DFT results

wurtzite-structure AlN containing 8.33 at.% boron and 8.33 at.% lutetium relative to total cations, 0 GPa, one Al<sub>40</sub>B<sub>4</sub>Lu<sub>4</sub>N<sub>48</sub> quasirandom supercell, spatially uniform +P to −P switching through P6_3/mmc
functional: DFT-r2SCAN
remark: the same calculation in r2SCAN+rVV10 missed its lab check; real films switch at far lower fields
forward-switching intrinsic E<sub>c</sub>, from the steepest gradient of the energy–polarization path: 29.8 MV/cm
E<sub>c</sub> (intrinsic, max. path slope, backward): 32.2 MV/cm

manganese–ruthenium neutral-atom pair in isolation, lowest-lying electronic state obtained
functional: scalar-relativistic r²SCAN
E<sub>HOMO</sub> at R = 0.25 Å: -2.80 eV
E<sub>HOMO</sub> at R = 0.3 Å: -4.25 eV
E<sub>HOMO</sub> at R = 0.35 Å: -3.89 eV
E<sub>HOMO</sub> at R = 0.4 Å: -3.55 eV
E<sub>HOMO</sub> at R = 0.45 Å: -3.65 eV
E<sub>HOMO</sub> at R = 0.5 Å: -3.66 eV

bare W(110), ordered monolayer of the phosphonic acid C12H24F3O3P (R-PO(OH)2 → RPO3H* + ½ H2, R = 12,12,12-trifluorododecyl), 4.04 molecules per nm², 2 per cell
functional: rev-vdW-DF2
remark: not checked against measurements
energy of reaction per attached molecule starting from the unfunctionalised substrate and the gas (negative if downhill): -3.65 eV
areal reaction energy ΔE/A (uncoated surface and gas as reference, ΔE < 0 favorable): -14.7 eV/nm²
substrate work function before coating: 5.12 eV

IrCl(CO)<sub>3</sub>/IrAl(110) with mixed Al/Ir termination
functional: rev-vdW-DF2
remark: this method missed its lab check; some starts fell apart, so it may be short-lived
binding energy to the surface (negative if bound): -3.05 eV
formation energy w.r.t. Ir(s) + CH<sub>4</sub>(g) + H<sub>2</sub>O(g) + HCl(g) + H<sub>2</sub>(g): 3.27 eV

O substituting for one Si atom in the top layer of the Ni/Si-terminated NiSi(111) surface, b < a < c setting, O relaxes off-site
functional: BEEF-vdW on rescaled rev-vdW-DF2 geometries
remark: the same calculation in rev-vdW-DF2 missed its lab check on pure metals; reference state: a whole plane shifted sideways, so it may depend on the slab's size
segregation energy E<sub>seg</sub> with respect to the same type of site at a depth of 4.9 Å (negative if this site is favoured): -2.61 eV

tetragonal zirconium(IV) oxide, interstitial Na
functional: DFT-HSE06
remark: a lower state may be missing; a further charge may be stable; this method missed its lab check
max. stable charge state q: 1 e
lowest stable charge state: 0.00 e

a-Si<sub>3</sub>N<sub>4</sub> surface bearing 4.3 NH<sub>2</sub> groups and 4.3 NH groups per nm², (3-aminopropyl)triethoxysilane adsorbed, 1.16 nm² of surface per supercell
functional: transition-state theory on HSE06-D3(BJ)//r²SCAN+rVV10
remark: not checked against measurements; crowded by its periodic images; one patch of a glass that a learned potential made; the slab has a lower form
Arrhenius activation energy of molecular desorption at 250 °C: 1.33 eV
log10 of the molecular desorption rate constant in s⁻¹ at 150 °C: 4.8
log10 of the molecular desorption rate constant in s⁻¹ at 250 °C: 7.9
log10 of the molecular desorption rate constant in s⁻¹ at 350 °C: 9.9
log10 of the molecular desorption rate constant in s⁻¹ at 450 °C: 11.4

hexagonal gallium mononitride, Ta substitutional on Ga, q = +2, defect density 1×10²⁰ cm⁻³, without phonon-carrier scattering
functional: r²SCAN + T-matrix and Boltzmann transport
remark: this method missed its lab check on dopants that give free carriers; the defect's scattering is probably a little low
average inverse relaxation time for phonon-defect scattering at 1 THz (force-constant change ΔK only): 0.043 ns⁻¹
average inverse relaxation time for phonon-defect scattering at 1.5 THz (force-constant change ΔK only): 0.22 ns⁻¹
average inverse relaxation time for phonon-defect scattering at 2 THz (force-constant change ΔK only): 0.70 ns⁻¹
average inverse relaxation time for phonon-defect scattering at 3 THz (force-constant change ΔK only): 3.4 ns⁻¹
average inverse relaxation time for phonon-defect scattering at 4 THz (force-constant change ΔK only): 12 ns⁻¹
average inverse relaxation time for phonon-defect scattering at 6 THz (force-constant change ΔK only): 31 ns⁻¹

Ir(111) surface with a 1/4 ML (2×2) oxygen overlayer in fcc hollow sites, C atom (in C4H12NSi; bonded to 3 H and N; one of 2 alike) of reacted SiMe3(NMe2) (split into C4H12NSi (on Ir and O) and CH3 (on O)), adsorption density 0.98 nm⁻²
functional: PBEsol ΔSCF on r²SCAN+rVV10 geometries
remark: not checked against measurements; other products may be lower
C 1s core-electron binding energy shift (ΔCEBE) from C with 3 H and one N as bonded neighbours in an isolated DMATMS molecule, adsorbate-free work function added: -0.23 eV

SiOCH, modeled as methylated amorphous SiO<sub>2</sub> with 2.8 Si-CH<sub>3</sub> and 1.4 OH per nm², tetrakis(dimethylamido)titanium adsorbed, 1.45 nm² of surface per supercell
functional: transition-state theory on ωB97M-V//r²SCAN+rVV10
remark: not checked against measurements; one patch of a glass that a learned potential made; the slab may have a lower form
Arrhenius activation energy of molecular desorption at 250 °C: 0.85 eV
log10 of the molecular desorption rate constant in s⁻¹ at 150 °C: 9.2
log10 of the molecular desorption rate constant in s⁻¹ at 250 °C: 11.2
log10 of the molecular desorption rate constant in s⁻¹ at 350 °C: 12.5

the reaction CH3CH(CH2)NCHCNCCH2* → CH3CH(CH2)NCHCNC* + CH2* on Ni-terminated δ-Ni2Si(100) (axes b < a < c)
functional: RPBE//rev-vdW-DF2
remark: not checked against measurements
reaction energy with each species adsorbed separately: 0.41 eV

gaseous GeCl2(OH2), name: aquadichlorogermanium
functional: binary-encounter-Bethe (BEB) theory on Hartree-Fock orbitals with an ωB97M-V threshold
remark: not checked against measurements
electron-impact total ionization cross section (TICS) at 10 eV: 0.0171 Å²
electron-impact total ionization cross section (TICS) at 12 eV: 0.396 Å²
electron-impact total ionization cross section (TICS) at 15 eV: 1.91 Å²
electron-impact total ionization cross section (TICS) at 20 eV: 4.66 Å²
electron-impact total ionization cross section (TICS) at 30 eV: 8.38 Å²
electron-impact total ionization cross section (TICS) at 50 eV: 11.3 Å²

reaction [Si(C<sub>2</sub>O<sub>4</sub>)(OH)<sub>4</sub>]²⁻ + C<sub>2</sub>H<sub>2</sub>O<sub>4</sub> ⇌ [Si(C<sub>2</sub>O<sub>4</sub>)<sub>2</sub>(OH)<sub>2</sub>]²⁻ + 2 H<sub>2</sub>O in aqueous solution, ligand, in any protonation state: oxalate
functional: r²SCAN-D4/SMD//B3LYP-D4 with no outer waters
remark: not checked against measurements, and ωB97M-V/SMD's mean absolute error on binding constants is 8.1 log units
log K<sub>eq</sub> at 25 °C: 18.3

2-atom Mo cluster on bare Si0.5Ge0.5(100), with buckled dimers (p(2×2)), minimum-energy configuration found, non-reacted with the surface
functional: r²SCAN+rVV10
remark: this method missed its lab check; an atom lies within the surface; rests on an intact structure that is metastable against reacting with the surface
per-atom energy with the bulk metal as zero: 1.66 eV
E<sub>b</sub>/n relative to isolated gas-phase atoms (positive = bound): 4.33 eV

diamond (carbon), substitutional Ca, q = -2, without phonon-carrier scattering
functional: PBEsol (partly with r²SCAN force constants) + T-matrix and Boltzmann transport
remark: the same calculation in r2SCAN missed its lab check on dopants that give free carriers; rough, as it's largely extrapolated to long waves; from a small supercell, whose images affect the defect strongly
lattice thermal conductivity at 300 K for a defect concentration of 1 × 10²¹ cm⁻³: 98.1 W m-1 K-1

orthorhombic TiSi<sub>2</sub> (titanium disilicide) (Cmcm), Si-rich by 0.2 at.%
functional: PBEsol + transition-state theory with r²SCAN vibrations
remark: the same calculation in r2SCAN missed its lab check on diffusion in compounds; leaves out a mechanism that could be faster; a lower path may exist
Arrhenius activation energy of the b-axis mass-transport diffusion coefficient of complete formula units (not a tracer coefficient) at 300 °C: 4.75 eV
common logarithm of the b-axis net-transport diffusivity (not the tracer value) of whole formula units in cm²/s at 100 °C: -62.8
common logarithm of the b-axis net-transport diffusivity (not the tracer value) of whole formula units in cm²/s at 300 °C: -40.4
common logarithm of the b-axis net-transport diffusivity (not the tracer value) of whole formula units in cm²/s at 400 °C: -34.2